Calculated properties

(100) In2 Sn1 Sr1 Zn1 surface (space group I4mm, tetragonal), slab thickness = 4.7 Å; GGA-PBEsol; surface formation energy: 0.64 J/m^2
(001) Fe1 P1 Te1 surface (space group P2₁/c, monoclinic), slab thickness = 11.0 Å; GGA-PBEsol; surface formation energy: 1.26 J/m^2
(010) Mg1 Sn1 Sr1 surface (space group Pnma, orthorhombic), slab thickness = 7.3 Å; mBEEF; surface formation energy: 0.80 J/m^2
(010) ordered K₀.₅Na₀.₅C surface (space group Pnma, orthorhombic), slab thickness = 10.9 Å; r2SCAN+D3(BJ)-ATM; surface formation energy: 0.56 J/m^2
(110) Nb2 Ta2 Ti1 surface (space group C2/m, monoclinic), slab thickness = 13.0 Å; r2SCAN+SOC; surface formation energy: 2.55 J/m^2
(110) Ag1 Au1 Sc1 Y1 surface (space group P4mm, tetragonal), slab thickness = 4.9 Å; TM (remark: doubtful: it includes the strain energy of another functional's geometry); surface formation energy: 1.29 J/m^2
(112̄0) Cu1 In1 O3 surface (space group R3m, rhombohedral), slab thickness = 5.1 Å; r2SCAN+D4 (remark: doubtful: the reference from which the result counts may be unsound); surface formation energy: 1.34 J/m^2
(110) Co1 Ga1 Ti2 surface (space group P4/mmm, tetragonal), slab thickness = 3.9 Å; LDA (remark: doubtful: it includes the strain energy of another functional's geometry); surface formation energy: 1.98 J/m^2
(001) Mo6 Nb1 Ta5 surface (space group Immm, orthorhombic), slab thickness = 13.5 Å; r²SCAN; surface formation energy: 2.92 J/m^2
(100) ordered GaAs₀.₅Sb₀.₅ surface (space group P2₁, monoclinic), slab thickness = 11.4 Å; r²SCAN; surface formation energy: 0.19 J/m^2
(110) Ag1 Pt5 surface (space group P4/mmm, tetragonal), slab thickness = 7.8 Å; MS-PBEl (remark: doubtful: it includes the strain energy of another functional's geometry); surface formation energy: 1.90 J/m^2
(112̄0) Ge1 Ru1 Ta1 surface (space group P6̄m2, hexagonal), slab thickness = 10.6 Å; GGA-PBEsol; surface formation energy: 2.57 J/m^2
HfRu2Ge (space group Fm-3m), (110) surface, 4.4 Å film; SevenNet-0 (machine-learned potential); surface formation energy: 1.55 J/m^2
BaSi (barium monosilicide) (space group Pnma, orthorhombic), (010) slab, slab thickness = 4.1 Å; r²SCAN (remark: doubtful: it includes the strain energy of another functional's geometry); surface formation energy: 0.52 J/m^2
NaC (disodium acetylide) (space group Immm, orthorhombic), (010) slab, slab thickness = 10.8 Å; SevenNet-0 (machine-learned potential); surface formation energy: 0.50 J/m^2
(100) Fe1 Ni1 Pt1 surface (space group C2, monoclinic), slab thickness = 8.5 Å; GGA-PBEsol; surface formation energy: 2.16 J/m^2
Ba2Pt2Al (space group R-3m), (10-10) surface, 6.3 Å film; HSE (remark: doubtful: it includes the strain energy of another functional's geometry); surface formation energy: 0.73 J/m^2
(010) As3 Mo1 P1 Ta3 surface (space group Cm, monoclinic), slab thickness = 8.4 Å; r2SCAN+SOC (remark: doubtful: it includes the strain energy of another functional's geometry); surface formation energy: 2.41 J/m^2
(100) Cu2 Ge2 Np1 surface (space group I4/mmm, tetragonal), slab thickness = 8.0 Å; MACE-MPA-0 (machine-learned potential); surface formation energy: 1.34 J/m^2
(010) Ru1 Si1 Ti1 surface (space group Pnma, orthorhombic), slab thickness = 3.9 Å; HSE (remark: doubtful: it includes the strain energy of another functional's geometry); surface formation energy: 2.35 J/m^2
(112̄0) ordered ScTe₀.₅Se₀.₅ surface (space group P6̄m2, hexagonal), slab thickness = 5.8 Å; HSE (remark: doubtful: it includes the strain energy of another functional's geometry); surface formation energy: 0.79 J/m^2
CaAg2Se2 (space group P-3m1), (11-20) surface, 6.4 Å film; r2SCAN+D4 (remark: doubtful: it includes the strain energy of another functional's geometry); surface formation energy: 0.72 J/m^2
(100) As1 Ir1 Sb1 surface (space group P2₁/c, monoclinic), slab thickness = 11.6 Å; r²SCAN; surface formation energy: 1.24 J/m^2
(001) Hf1 Mg1 Sb1 surface (space group P4/nmm, tetragonal), slab thickness = 7.3 Å; PBEsol+SOC (remark: doubtful: it includes the strain energy of another functional's geometry); surface formation energy: 0.64 J/m^2
(101̄0) Ge1 Os1 Sc1 surface (space group P6̄2m, hexagonal), slab thickness = 18.0 Å; HSE (remark: doubtful: it includes the strain energy of another functional's geometry); surface formation energy: 2.35 J/m^2
(001) Mg1 O4 Ru1 surface (space group P2₁/c, monoclinic), slab thickness = 7.5 Å; SevenNet-l3i5 (machine-learned potential); surface formation energy: 0.83 J/m^2
(110) In2 La1 Y3 surface (space group Pmc2₁, orthorhombic), slab thickness = 4.7 Å; BEEF-vdW (remark: doubtful: it includes the strain energy of another functional's geometry); surface formation energy: 1.06 J/m^2
(010) ordered Mg₀.₅Zn₀.₅Se surface (space group Pmc2₁, orthorhombic), slab thickness = 7.1 Å; GGA-PBEsol; surface formation energy: 0.43 J/m^2
Al5As2Sb3 (space group Cm), (010) surface, 4.2 Å film; HSE12s (remark: doubtful: it includes the strain energy of another functional's geometry); surface formation energy: 0.56 J/m^2
(101) Au2 Hf2 In1 surface (space group P4₂/mnm, tetragonal), slab thickness = 10.2 Å; HSE (remark: doubtful: it includes the strain energy of another functional's geometry); surface formation energy: 1.57 J/m^2
(100) Ag4 Al5 surface (space group I4/mmm, tetragonal), slab thickness = 12.8 Å; GGA-PBEsol; surface formation energy: 0.97 J/m^2
La2PtAl (space group R3m), (11-20) surface, 6.8 Å film; GGA-PBEsol; surface formation energy: 1.18 J/m^2